CrMoN$_2$ (P$\bar{3}$m1, No. 164), (0001) plane strained biaxially by -1.5% by DFT-PBE (remark: doubtful) => volume 8.9 Å³ per atom
fcc Fe by DFT-r2SCAN (remark: not the ground state) => density of states within about 0.2 eV of the Fermi level 0.812 states/eV per atom, mean Fermi velocity 4.366 10⁵ m/s, spin polarisation near the Fermi level -68.26 %, largest spin moment on one atom 2.878 μB [experiment: ordered moment = 0.7 μB (fcc, for Fe, metastable fcc phase)]
WMo$_3$S$_8$ (Pmm2, No. 25) by PET-MAD-S 1.6+D3(BJ) (machine-learned potential) => lowest optical phonon at the zone centre (negative if imaginary) 34.08 cm⁻¹
Mn$_2$GeMoO$_7$ (Cm, No. 8) by r2SCANh => net moment 0.91 μB per atom
AgYO2 (P63/mmc) by HSEsol => calculated smallest direct gap 4.363 eV
K$_2$SeO (P6$_3$mc, No. 186), [0001] axis strained uniaxially by -1.6% by PET-OMat-S (machine-learned potential) => volume 26.6 Å³ per atom
Ga$_3$AlO$_6$ (R3, No. 146) by DFT-PBE => hole mass (harmonic mean over directions) 1.543 m_e, shear modulus (Hill average) 97.92 GPa, Young's modulus (Hill average) 253.7 GPa, elastic constant C11 374.1 GPa, elastic constant C12 159.8 GPa
SrSb$_2$O$_6$ (P$\bar{3}$1m, No. 162), keeping the CaSb$_2$O$_6$ lattice by DFT-PBEsol => mean distance to the nearest neighbour 2.039 Å, mean distance from the Sr site to its 6 nearest neighbours 2.439 Å